Calculations on the gas-phase dissociative ionization e⁻ + InH2(NHtBu) → InH(NHtBu) + H⁺ + 2 e⁻ with r2SCAN-D4//ωB97X-D3(BJ) (remark: not checked against measurements) yield a thermochemical threshold at 0 K of 16.52 eV.

With rev-vdW-DF2, we obtain for the ligand-dissociation step Rh(CH₃NC(CH₃)NCH₂)* ⟶ Rh* + CH₃NC(CH₃)NCH₂* at the Rh(111) surface (remark: this method missed its lab check) a transition-state energy relative to the adsorbed reactant of 0.32 eV.

Calculations on the surface reaction CH₃CHC(O)CHCCHCHCH* + O* ⟶ CH₃CHC(O)CHCCHCHC* + OH* on the Ru(0001) slab with RPBE//rev-vdW-DF2 (remark: not checked against measurements) yield a Δ_rE for separately adsorbed species of 0.41 eV.

Calculations on the reaction Ru(tmm)(CO)3 → Ru(tmm)(CO)2* + CO (Ru(tmm)(CO)3 = tricarbonyl(trimethylenemethane)ruthenium) on amorphous SiO2 with 4.1 F per nm² (1.45 nm² cell) with optB88-vdW//r2SCAN+rVV10 (remark: not checked against measurements; one patch of a glass that a learned potential made; the slab has a lower form) yield a reaction energy to the adsorbed products, relative to the separated reactants of 0.98 eV, a reaction energy to the fully separated products, referenced to the separated reactants of 1.18 eV and a desorption energy E_des of the gas-phase product of 0.20 eV.

With GGA-PBEsol, we obtain for polar orthorhombic (Pca21) HfO2 with Lu on 6.25% of the cation sites and Ta on 6.25% of the cation sites (stress-free, one quasi-random Hf28Lu2Ta2O64 cell) (remark: not checked against measurements) a ⟨ε_∞⟩ of 5.18.

Calculations on an O atom (bonded to 2 In and 1 Ga; 2.54 Å from the defect) at an O vacancy holding one H (charge +1; as H on metal; the missing O was bonded to 3 In and 1 Zn; nearest metals In at 2.1 Å, In at 2.1 Å, In at 2.5 Å, Zn at 2.7 Å and Ga at 3.1 Å) in a-InGaZnO₄ obtained at a quenching rate of 3 K ps⁻¹ with r²SCAN (remark: such values missed their lab check; a learned potential made the glass) yield a ¹⁷O quadrupolar coupling constant C_Q of 5.49 MHz and an asymmetry η_Q of the quadrupole coupling tensor of 0.32.

With r2SCAN+rVV10, we obtain for PH₃ adsorbed on hydroxylated m-HfO₂(001), 7.6 bridging OH nm⁻² (intact molecule, surface coverage 0.95 nm^-2) a sum of the net atomic Bader charges over the adsorbate of 0.08 e and a vacuum-level change caused by the adsorbate of -0.45 eV.

With r²SCAN, we obtain for interstitial Cl in amorphous In-Ga oxide (In:Ga = 1:1) (at a site where it rests at charge -1 as a chloride ion, with Cl bonded to Ga at 2.52 Å, In at 2.70 Å, In at 2.80 Å, Fermi level at the conduction band minimum, against ½Cl2) (remark: a learned potential made the glass; not checked against measurements; one site in one model) a ΔE_f (charge -1) of 0.33 eV.

With transition-state theory on HSE06-D3(BJ)//r2SCAN+rVV10, we obtain for the reaction H2O(g) → OH* + H* (dissociative adsorption) at two bonded surface atoms (bare Si and bare Si) on otherwise H-saturated Si(110) (A = 1.25 nm² per surface cell) (remark: r2SCAN+rVV10 missed its lab check on barriers) a log10 of the surface reaction rate constant in s⁻¹, starting from the adsorbed state, at 800 °C of 10.6 and a log10 of the surface reaction rate constant in s⁻¹, starting from the adsorbed state, at 1000 °C of 10.9.

Calculations on a Fe-on-C substitution (Fe_C) in zincblende carborundum (within the RTA at T = 300 K, neutral vacancy-interstitial-type complex with iron off-center, concentration 1x10^20 cm^-3) with r2SCAN + T-matrix and Boltzmann transport (remark: this method missed its lab check; may not be converged in the phonon mesh) yield a frequency below which phonons contribute 50% of κ_L of 1.9 THz and a phonon mean free path at 50% cumulative thermal conductivity of 3900 nm.

Calculations on the gas-phase reaction Zn(OSiMe3)2 → Zn(OSiMe3) + OSiMe3 with a collision-limit estimate on ωB97M-V//PBE0-D3(BJ) (remark: not checked against measurements) yield a log₁₀ of the upper-bound high-pressure-limit rate coefficient in s⁻¹ at 200 °C of -28.0, a log₁₀ of the upper-bound high-pressure-limit rate coefficient in s⁻¹ at 300 °C of -19.7 and a log₁₀ of the upper-bound high-pressure-limit rate coefficient in s⁻¹ at 400 °C of -13.9.

Calculations on O-deficient monoclinic Hf₀.₅Zr₀.₅O₂ (P21/c) with 3.12% of O sites vacant and uncompensated (fully relaxed, single Hf₁₆Zr₁₆O₆₂ SQS) with LDA (remark: not checked against measurements) yield a ΔE vs. Pca2_1 of -31.5 meV per formula unit.